Simulation summary

Compound & Case & Theory & Remark & Last normal stress before it first gives way [GPa] \\
\hline
interstitial N at the Σ5 (210)[001] symmetric tilt grain boundary in fcc Cu & one N atom per 0.14 nm² of boundary, pulled along its normal at 0 K with the lateral lattice held, 30-site bicrystal 3.6 Å across at its narrowest with boundaries 12 Å apart & RPBE & not checked against measurements & 6.6 \\